Formula  System  Functional  Remark  ¹¹⁵In quadrupolar coupling constant C_Q [MHz]  EFG asymmetry parameter η
amorphous InGaZnO4 cooled from the melt at 3 K/ps  In atom (bonded to 6 O at 2.09 to 2.38 Å), defect-free, melt-quenched sample 4  r2SCAN  such values missed their lab check, which had only other elements; a learned potential made the glass  -233  0.81